According to a mean-field microkinetic model on optB88-vdW//rev-vdW-DF2 (worse than guessing on published processes), thermal ALD of RuSi on Ru/Si-terminated CsCl-type RuSi(110) from Ru(C6H6)(chd), then SiH4, then H2 (doses: 10 Pa for 2 s then 100 Pa for 10 s then 100 Pa for 10 s, with 5 s purges, chd: 1,3-cyclohexadiene) (remark: this model missed its lab check; growth from the precursor alone may be false; the model has no sink for the precursor's carbon, so any that stays limits growth; no growth of RuSi; that may be false, as this functional puts deposition too far uphill) has a net Ru gain per ALD cycle at a substrate temperature of 100 °C of 0.00 atoms/nm² and a net Si gain per ALD cycle at a substrate temperature of 100 °C of 0.00 atoms/nm².
At the level of a mean-field microkinetic model on r²SCAN+rVV10//rev-vdW-DF2 (worse than guessing on published processes), thermal atomic layer deposition of Ru on Ru(0001) using Ru(EtCp)2 and (CH3)2NNH2 (doses: 10 Pa for 2 s then 100 Pa for 10 s, with 5 s purges) (remark: this model missed its lab check; the model has no sink for the precursor's carbon, so any that stays limits growth; no growth of Ru, with solid C favoured; that may be false, as this functional puts deposition too far uphill) shows a net Ru gain per ALD cycle at a substrate temperature of 400 °C of 0.011 atoms/nm².